DFT results

| Formula | System | Method | Remark | Result |
|---|---|---|---|---|
| bare InP(110) surface | surface In atom (bonded to 3 P, and to Si of the adsorbate; 0.2 Å below the adsorbate-free surface's top heavy atom) beside the adsorbed product of the step Si2Cl6 → SiCl3* + SiCl3* (SiCl3 = trichlorosilyl), surface concentration Γ = 0.68 nm⁻² | r2SCAN ΔSCF on r2SCAN+rVV10 geometries | its lab check passed, but had no case like this; the product may have lower forms | In 3d5/2 core-level shift with respect to the substrate line 0.08 eV; initial-state component of the In 3d5/2 binding energy shift with respect to the substrate line -0.05 eV; In 3d5/2 final-state shift vs. the substrate line 0.13 eV |
| In2O3(111) (bixbyite, hydroxylated, bridging OH: 3.4 nm⁻²) | surface In atom (bonded to 5 O, and to O of the adsorbate; 1.2 Å below the adsorbate-free surface's top heavy atom; In-O 2.10 to 2.34 Å, In-adsorbate O 2.33 Å) beside intact adsorbed HCOOH, surface concentration Γ = 0.56 nm⁻² | HSE06 ΔSCF on r2SCAN+rVV10 geometries | at best metastable, as a reacted form is lower | In 3d5/2 core-level shift with respect to the substrate line 0.15 eV |